First-principles data

PBEsol predicts that polar orthorhombic (Pca21) ZrO2 with Ba on 3.12% of the cation sites and compensating vacancies on 1.56% of the O sites ((001) film at +2% biaxial strain, one quasi-random Zr31BaO63 cell) (remark: not checked against measurements) has a lattice parameter a of 5.382 Å, a unit-cell edge b of 5.154 Å and a cell parameter c of 5.038 Å.
optB88-vdW//rev-vdW-DF2 predicts that the surface reaction SiH₃SiH_ads → SiH₃_ads + SiH_ads on C54 TiSi₂(111), Si termination (remark: not checked against measurements) has a reaction energy with each species adsorbed separately of 0.06 eV.
r2SCAN gives a Ga atom (bonded to 5 O; 3.82 Å from the defect) at interstitial H (charge -1; as H on metal; nearest metals Zn at 1.7 Å, Zn at 1.7 Å, Zn at 2.7 Å, In at 2.9 Å and Zn at 3.0 Å) in amorphous In-Ga-Zn oxide (In:Ga:Zn = 1:1:2) (remark: not checked against measurements; a learned potential made the glass; usually not the lowest form at this charge; without the cell's charged background, about 0.2 eV higher per unit of positive charge; with the core hole its sign may differ) a Ga 1s binding energy shift in the initial-state approximation, relative to the Ga mean in the pristine film of 0.18 eV and a ΔEB(Ga 1s, initial state) with respect to the same site in the defect-free cell of 0.03 eV.
PBE0-D3(BJ)/SMD//B3LYP-D4 gives the aqueous cleavage of the Ge-Si bond of Ge(OSiH3)2(SiH3)-SiH3 (a cluster model of SiGe under its native oxide) by HF (3 additional explicit H₂O, etchant at 1 mol L⁻¹, associative reaction path) (remark: this method missed its lab check; the change with temperature is unreliable; ωB97M-V's barriers for Ge and SiGe are far above those from measured etch rates) a log10 of the per-bond transition state theory rate in s⁻¹ at 80 °C in 1 M etchant of -11.5.
r2SCAN-D4//PBE0-D3(BJ) predicts that the gas-phase reaction Co(dmap)2 + H2O → Co(OH)(dmap) + Hdmap (dmap: 1-dimethylamino-2-propoxo) (remark: not checked against measurements; the saddle lies below the separated products; the products need a change of spin; the barrier from the reactants' complex may be much higher) has an apparent enthalpy barrier of the single step at 298 K, relative to infinitely separated reactants of 13.2 kJ mol⁻¹.
CCSD(T)//ωB97X-D3(BJ) gives the bimolecular gas-phase abstraction step H + ScBr₃ → ScBr₂ + HBr (remark: the same calculation in ωB97M-V missed its lab check on transition metals' reaction enthalpies) a 298 K reaction enthalpy of 79.9 kJ mol⁻¹.
HISS + transition-state theory with r2SCAN prefactors gives vacant O site in amorphous InGaZnO₄ (270 K/ps quench) (sample average) (remark: a learned potential made the glass; not checked against measurements) an activation energy of the defect's diffusivity at charge +2, 100 to 400 °C of 1.56 eV.
PBEsol gives Pd6/W(110) (before reaction with the surface) (remark: the same calculation in r2SCAN+rVV10 missed its lab check) an energy of the heaped or upright form less the flat-lying form of 1.86 eV.
transition-state theory on rev-vdW-DF2//r2SCAN+rVV10 predicts that MoCl5 adsorbed on a full inhibitor layer of butanethiol (bound by BuSH + OH* → C4H9S* + H2O; 5.6 per nm²) on Cu2O(100) with 5.6 bridging OH per nm² (a model of copper's native oxide) (1.43 nm² cell) (remark: not checked against measurements; the adsorbed precursor is ionized, so this holds only at about one per cell; with estimated vibrations) has a kB T² d ln k_des/dT for molecular desorption at 400 °C of 0.62 eV, a log10[k_des,mol (s⁻¹)] at 250 °C of 10.6, a log10[k_des,mol (s⁻¹)] at 400 °C of 11.9 and a log10[k_des,mol (s⁻¹)] at 550 °C of 12.8.
rev-vdW-DF2//r2SCAN+rVV10 gives the reaction Al* + 3 F* + 3 HNMe2(g) → Al vacancy + Al(NMe2)3(g) + 3 HF(g) at a top Al atom (originally bonded to 2 O and 2 F) on F-covered amorphous Al₂O₃ (7.2 F atoms/nm²) (1.11 nm² surface cell) (remark: r2SCAN+rVV10 missed its lab check on which materials etch; one patch of a glass that a learned potential made; the surface is metastable, as it has a lower form) an overall reaction energy per removed atom of 5.78 eV.
r2SCAN-D4//ωB97X-D3(BJ) predicts that the gas-phase dissociation n-C6H14 → CH3CH2CHCH2CH2CH3 + H (parent molecule: hexane) (remark: not checked against measurements) has a D_0 of 3.93 eV.
rev-vdW-DF2 gives the formation of SiOC(CH₃)(CHC(CH₃)(O))* and H* from SiHOC(CH₃)(CHC(CH₃)(O))* on MnP-structured RhSi(011) terminated by Si atoms (axes chosen so that b < a < c) (remark: not checked against measurements) a reaction energy with each species adsorbed separately of 0.57 eV.
HSE06 ΔSCF on r2SCAN+rVV10 geometries predicts that an O atom (in CH2O2; bonded to H and C) of reacted HCOOH (inserted into a surface Si-Si bond) on Si(100)(2×1) with 0.5 ML OH and 0.5 ML H paired on each dimer, with OH confined to one side of the row (coverage = 0.85/nm2) (remark: not checked against measurements; other products may be lower) has an O 1s BE shift (ref. O bound to H and C in HCOOH gas) of -3.30 eV.
RPBE//r2SCAN+rVV10 predicts that the reaction Sn* + CH3COOH(g) → Sn(CH3COO)* + H* (on O) at a top Sn atom (originally bonded to 5 O) on bare rutile SnO2(110) (1.29 nm² cell) (remark: not checked against measurements; sensitive to the slab's thickness) has a ΔE_rxn for the ligand-uptake step of -1.68 eV.
r2SCAN-D4//ωB97X-D3(BJ) predicts that the gas-phase dissociation Y(vinyl)Cl2 → Y(vinyl)Cl + Cl (remark: not checked against measurements) has a D_0 of 5.38 eV.
PBEsol on HSE06 geometries gives As substituting for Si in α-quartz SiO₂ (charge 0, spin 1/2, about C2 symmetry, nucleus: Si with 4 O at 1.60 to 1.62 Å, 4.55 Å from the atom with the most spin, mean of 2 alike) (remark: this charge is never the stable one; the isotropic part lacks core polarization) a ²⁹Si Fermi contact term of 0.82 MHz and a ²⁹Si anisotropic hyperfine parameter b (with A∥ = a + 2b) of -0.21 MHz.